{"formula": "thermal Rh ALD on Rh(111) (Rh(COD)Cp/purge/O2/purge/CH3OH/purge)", "case": "doses: 10 Pa for 2 s then 100 Pa for 10 s then 100 Pa for 10 s, with 5 s purges, cod: 1,5-cyclooctadiene", "xc": "a mean-field microkinetic model on rev-vdW-DF2 (worse than guessing on published processes)", "remark": "this model missed its lab check; the model has no sink for the precursor's carbon, so any that stays limits growth; no sign that the precursor is stable; rests on which adsorbates are assumed to crowd each other; the precursor may go on decomposing, so the real window may end far lower; the film may be impure", "highest temperature of the ALD window (scanned from 50 to 400 °C) [°C]": 400}